According to r2SCAN + a Boltzmann size-effect model, D023 Al3Zr (top surface (001), transport along [100], monocrystalline, completely diffuse boundary scattering, D0_23 ordering) (remark: not checked against measurements; its bulk resistivity comes from a calculation that missed its lab check) has a square-wire resistivity at 295 K and 5 nm linewidth of 40.0 micro-ohm cm, a square-wire resistivity at 295 K and 10 nm linewidth of 24.1 micro-ohm cm and a square-wire resistivity at 295 K and 20 nm linewidth of 16.0 micro-ohm cm.
At the RPBE + a Boltzmann size-effect model level, Au2TiAl (space group Fm-3m) ((001) top surface, current in that plane and perpendicular to [110], single crystal with fully diffuse surfaces) (remark: not checked against measurements; its bulk resistivity comes from a calculation that missed its lab check; the lattice has imaginary phonons at 295 K in one or more functionals) shows a square-wire resistivity at 295 K and 5 nm linewidth of 77.4 micro-ohm cm, a square-wire resistivity at 295 K and 10 nm linewidth of 63.4 micro-ohm cm and a square-wire resistivity at 295 K and 20 nm linewidth of 57.1 micro-ohm cm.
According to PBEsol + a Boltzmann size-effect model, LuPdAl (space group P-62m) ((0001) top surface, current along [11-20], single crystal with fully diffuse surfaces) (remark: not checked against measurements; its bulk resistivity comes from a calculation that missed its lab check; the lattice has imaginary phonons at 295 K in one or more functionals) has a square-wire resistivity at 295 K and 5 nm linewidth of 68.7 micro-ohm cm, a square-wire resistivity at 295 K and 10 nm linewidth of 53.7 micro-ohm cm and a square-wire resistivity at 295 K and 20 nm linewidth of 46.0 micro-ohm cm.
According to r2SCAN + a Boltzmann size-effect model, CaPd2P2 (space group I4/mmm) ((001) single crystal, in-plane transport perpendicular to [100], fully diffuse surface scattering (p = 0)) (remark: not checked against measurements; its bulk resistivity comes from a calculation that missed its lab check) has a square-wire resistivity at 295 K and 5 nm linewidth of 66.1 micro-ohm cm, a square-wire resistivity at 295 K and 10 nm linewidth of 48.8 micro-ohm cm and a square-wire resistivity at 295 K and 20 nm linewidth of 39.7 micro-ohm cm.
According to r2SCAN + a Boltzmann size-effect model, Pt2Al3 (space group P-3m1) ((0001) top surface, current along [11-20], single crystal with fully diffuse surfaces) (remark: not checked against measurements; its bulk resistivity comes from a calculation that missed its lab check) has a square-wire resistivity at 295 K and 5 nm linewidth of 28.5 micro-ohm cm, a square-wire resistivity at 295 K and 10 nm linewidth of 17.2 micro-ohm cm and a square-wire resistivity at 295 K and 20 nm linewidth of 11.2 micro-ohm cm.
According to r2SCAN + a Boltzmann size-effect model, Rh2As (space group Fm-3m) ((111) single crystal, in-plane transport perpendicular to [10-1], fully diffuse surface scattering (p = 0)) (remark: not checked against measurements; its bulk resistivity comes from a calculation that missed its lab check) has a square-wire resistivity at 295 K and 5 nm linewidth of 21.9 micro-ohm cm, a square-wire resistivity at 295 K and 10 nm linewidth of 13.5 micro-ohm cm and a square-wire resistivity at 295 K and 20 nm linewidth of 9.01 micro-ohm cm.
At the r2SCAN + a Boltzmann size-effect model level, rutile IrO2 (J ∥ [001] on (110), single crystal, Fuchs-Sondheimer-type diffuse surfaces with p = 0) (remark: not checked against measurements; its bulk resistivity comes from a calculation that missed its lab check) shows a square-wire resistivity at 295 K and 5 nm linewidth of 47.9 micro-ohm cm, a square-wire resistivity at 295 K and 10 nm linewidth of 29.7 micro-ohm cm and a square-wire resistivity at 295 K and 20 nm linewidth of 20.6 micro-ohm cm.
At the r2SCAN + a Boltzmann size-effect model level, Nb2SnC MAX phase (space group P63/mmc) ((11-20) top surface, current in that plane and perpendicular to [1-100], single crystal with fully diffuse surfaces) (remark: not checked against measurements; its bulk resistivity comes from a calculation that missed its lab check) shows a square-wire resistivity at 295 K and 5 nm linewidth of 70.7 micro-ohm cm, a square-wire resistivity at 295 K and 10 nm linewidth of 49.9 micro-ohm cm and a square-wire resistivity at 295 K and 20 nm linewidth of 39.7 micro-ohm cm.
At the RPBE + a Boltzmann size-effect model level, D011 Al3Ni (no grain boundaries, completely diffuse surface scattering, orientation average) (remark: not checked against measurements; its bulk resistivity comes from a calculation that missed its lab check) shows a square-wire resistivity at 295 K and 5 nm linewidth of 46.0 micro-ohm cm, a square-wire resistivity at 295 K and 10 nm linewidth of 29.9 micro-ohm cm, a square-wire resistivity at 295 K and 20 nm linewidth of 21.7 micro-ohm cm and a square-wire resistivity at 295 K and 50 nm linewidth of 16.9 micro-ohm cm.
According to r2SCAN + a Boltzmann size-effect model, B2 AuZn (space group Pm-3m) ((110) single crystal, in-plane transport perpendicular to [001], fully diffuse surface scattering (p = 0)) (remark: not checked against measurements; its bulk resistivity comes from a calculation that missed its lab check; the phonons aren't converged; the lattice has imaginary phonons at 295 K in one or more functionals) has a square-wire resistivity at 295 K and 5 nm linewidth of 28.9 micro-ohm cm, a square-wire resistivity at 295 K and 10 nm linewidth of 19.3 micro-ohm cm and a square-wire resistivity at 295 K and 20 nm linewidth of 14.6 micro-ohm cm.
At the r2SCAN + a Boltzmann size-effect model level, hexagonal WC ((0001) single crystal, in-plane transport perpendicular to [11-20], fully diffuse surface scattering (p = 0)) (remark: not checked against measurements; its bulk resistivity comes from a calculation that missed its lab check) shows a square-wire resistivity at 295 K and 5 nm linewidth of 55.8 micro-ohm cm, a square-wire resistivity at 295 K and 10 nm linewidth of 34.9 micro-ohm cm and a square-wire resistivity at 295 K and 20 nm linewidth of 23.8 micro-ohm cm.
At the r2SCAN + a Boltzmann size-effect model level, L12 ZrRh3 (J ∥ [100] on (001), single crystal, Fuchs-Sondheimer-type diffuse surfaces with p = 0) (remark: not checked against measurements; its bulk resistivity comes from a calculation that missed its lab check) shows a square-wire resistivity at 295 K and 5 nm linewidth of 23.3 micro-ohm cm, a square-wire resistivity at 295 K and 10 nm linewidth of 17.7 micro-ohm cm and a square-wire resistivity at 295 K and 20 nm linewidth of 14.7 micro-ohm cm.
According to r2SCAN + a Boltzmann size-effect model, LaCu2 (space group P6/mmm) ((10-10) top surface, current along [0001], single crystal with fully diffuse surfaces) (remark: not checked against measurements; its bulk resistivity comes from a calculation that missed its lab check) has a square-wire resistivity at 295 K and 5 nm linewidth of 48.5 micro-ohm cm, a square-wire resistivity at 295 K and 10 nm linewidth of 38.1 micro-ohm cm and a square-wire resistivity at 295 K and 20 nm linewidth of 32.5 micro-ohm cm.
According to r2SCAN + a Boltzmann size-effect model, CrB-type WB (J ∥ [100] on (001), single crystal, Fuchs-Sondheimer-type diffuse surfaces with p = 0) (remark: not checked against measurements; its bulk resistivity comes from a calculation that missed its lab check) has a square-wire resistivity at 295 K and 5 nm linewidth of 37.5 micro-ohm cm, a square-wire resistivity at 295 K and 10 nm linewidth of 26.9 micro-ohm cm and a square-wire resistivity at 295 K and 20 nm linewidth of 21.5 micro-ohm cm.
At the r2SCAN + a Boltzmann size-effect model level, LuNi2Ge2 (space group I4/mmm) (J ∥ [010] on (100), single crystal, Fuchs-Sondheimer-type diffuse surfaces with p = 0) (remark: not checked against measurements; its bulk resistivity comes from a calculation that missed its lab check) shows a square-wire resistivity at 295 K and 5 nm linewidth of 58.9 micro-ohm cm, a square-wire resistivity at 295 K and 10 nm linewidth of 44.6 micro-ohm cm and a square-wire resistivity at 295 K and 20 nm linewidth of 37.3 micro-ohm cm.
At the r2SCAN + a Boltzmann size-effect model level, ScCu2 (space group I4/mmm) ((111) single crystal, in-plane transport perpendicular to [1-10], fully diffuse surface scattering (p = 0)) (remark: not checked against measurements; its bulk resistivity comes from a calculation that missed its lab check) shows a square-wire resistivity at 295 K and 5 nm linewidth of 46.7 micro-ohm cm, a square-wire resistivity at 295 K and 10 nm linewidth of 30.5 micro-ohm cm and a square-wire resistivity at 295 K and 20 nm linewidth of 22.2 micro-ohm cm.